| Formula | Space group | Case | Method | Remark | Formation enthalpy [eV per atom] |
|---|---|---|---|---|---|
| Ca6N2SbAs | Fm-3m, No. 225 | - | PET-OMat-S+D3(BJ) (machine-learned potential) | - | -1.21 |
| Cd2Sn4S3Se3 | P2/m | - | PBE | doubtful: it includes the strain energy of another functional's geometry | -0.40 |
| Lu8Te | P-62m, No. 189 | - | PBE | - | -0.27 |
| HfPtS2Se2 | Pm, No. 6 | two-dimensional crystal, 1-layer slab | MACE-MPA-0+D3(BJ) (machine-learned potential) | - | -0.76 |